Computed values

a search for surface states (r2SCAN+rVV10) predicts that chalcopyrite AGSe in I-42d, no. 122 (remark: may differ on a face or cut of like energy) has a calculated extension of empty surface states into the gap from the conduction band edge of 0.00 eV, a calculated extension of filled surface states into the gap from the valence band edge of 0.00 eV and a calculated total in-gap energy width of surface states of 0.00 eV. a search for surface states (r2SCAN+rVV10) predicts that Ag2CdGeTe3Se in Cm (remark: may differ on a face or cut of like energy; a learned potential puts a cut that couldn't be used 0.07 J/m² lower; a narrow gap among heavy atoms, without spin-orbit coupling) has a calculated extension of empty surface states into the gap from the conduction band edge of 0.00 eV, a calculated extension of filled surface states into the gap from the valence band edge of 0.00 eV and a calculated total in-gap energy width of surface states of 0.00 eV. a search for surface states (r2SCAN+rVV10) gives Ag2Ga2Te3Se in C2 (remark: may differ on a face or cut of like energy) a calculated extension of empty surface states into the gap from the conduction band edge of 0.00 eV, a calculated extension of filled surface states into the gap from the valence band edge of 0.00 eV and a calculated total in-gap energy width of surface states of 0.00 eV.